| formula | symmetry | theory | result |
|---|---|---|---|
| SrGd2Al2O7 | I4/mmm | DFT-r2SCAN | elastic constant (C11) 318 GPa; elastic constant (C12) 106 GPa; elastic constant (C13) 139 GPa; elastic constant (C33) 291 GPa; elastic constant (C44) 133 GPa; elastic constant (C66) 141 GPa |
| AsBaNbO6 | #149 | DFT-r2SCAN | elastic constant (C11) 223 GPa; elastic constant (C12) 118 GPa; elastic constant (C13) 54.7 GPa; elastic constant (C33) 117 GPa; elastic constant (C44) 35.6 GPa; elastic constant (C15) 19.1 GPa |
| Sc4CoNi2Ir | R-3m | DFT-r2SCAN | elastic constant (C11) 209 GPa; elastic constant (C12) 78.7 GPa; elastic constant (C13) 75.2 GPa; elastic constant (C33) 209 GPa; elastic constant (C44) 62.8 GPa; elastic constant (C14) -3.1 GPa |
| CoTi5Zn4 | #123 | DFT-r2SCAN | elastic constant (C11) 184 GPa; elastic constant (C12) 74.0 GPa; elastic constant (C13) 113 GPa; elastic constant (C33) 131 GPa; elastic constant (C44) 108 GPa; elastic constant (C66) 73.7 GPa |
| B1 neodymium monotelluride | - | r²SCAN+rVV10 | elastic constant (C11) 171 GPa; elastic constant (C12) 13.0 GPa; elastic constant (C44) 8.2 GPa |
| Ag4AlCa2Ga3 | #115 | DFT-r2SCAN | elastic constant (C11) 81.7 GPa; elastic constant (C12) 56.4 GPa; elastic constant (C13) 64.3 GPa; elastic constant (C33) 102 GPa; elastic constant (C44) 28.1 GPa; elastic constant (C66) 27.8 GPa |
| CaCoO6Te | #5 | r²SCAN+U | elastic constant (C11) 275 GPa; elastic constant (C12) 107 GPa; elastic constant (C13) 63.9 GPa; elastic constant (C22) 269 GPa; elastic constant (C23) 62.3 GPa; elastic constant (C33) 134 GPa |
| O5PbTi2 | #59 | DFT-r2SCAN | elastic constant (C11) 202 GPa; elastic constant (C12) 89.9 GPa; elastic constant (C13) 47.6 GPa; elastic constant (C22) 154 GPa; elastic constant (C23) 29.3 GPa; elastic constant (C33) 31.4 GPa |